crystal	symmetry	case	measured	theory	result
V2Al5Ge5	Cmcm	(001) surface	-	DFT-PBEsol	surface energy 1.12 J/m²
α-Sr2Cu(BO3)2	-	-	-	DFT-HSE06	calculated band gap 3.76 eV
B2 AuCd	Pm-3m	-	AuCd (trigonal, P31m): density = 14.02 g/cm³ (298 K, X-ray density, X-ray diffraction)	DFT-r2SCAN	density 13.64 g/cm³; energy above competing phases 5 meV/atom; cohesive energy 2.46 eV/atom; states at Fermi level 0.24 per eV per atom
Ti2NbCo3	Imma, orthorhombic	-	-	DFT-r2SCAN	shear modulus 81 GPa; Young's modulus 209 GPa
Hf5Sn2C3	R-3m, rhombohedral	-	-	DFT-r2SCAN	energy of formation -0.90 eV per atom
MoTe6O6F30	P-1, triclinic	-	-	r2SCAN+rVV10	shear modulus 13 GPa; Young's modulus 31 GPa
Mg2HfIr3	Cmmm, orthorhombic	-	-	DFT-r2SCAN	density 14.28 g/cm³; energy above competing phases -5 meV/atom; cohesive energy 5.94 eV/atom; states at Fermi level 0.26 per eV per atom
RbTb2Ag3Te5	Cmcm	-	-	r2SCAN+rVV10	shear modulus 20 GPa; Young's modulus 50 GPa
(111) LiSr2Fe2N3 surface	C2/c, monoclinic	-	-	DFT-r2SCAN	work function 2.25 eV
Nb2C	P-3m1, trigonal	-	density = 7.85 g/cm³ (Mo2C type, x-ray); Nb2C (hexagonal, P63/mmc): cohesive energy = 8.1 eV per atom (atomization energy from thermochemical data at 298 K)	DFT-r2SCAN	density 7.75 g/cm³; energy above competing phases 11 meV/atom; cohesive energy 7.41 eV/atom; states at Fermi level 0.27 per eV per atom
Sn4Te3Se	P2/c	(10-1) surface	-	the study of adsorption in HSE06 (starting from r2SCAN+rVV10's structures)	adsorption energy of S by HSE06 0.81 eV
CaNiGe2	Cmcm	-	-	DFT-r2SCAN	energy of formation -0.57 eV per atom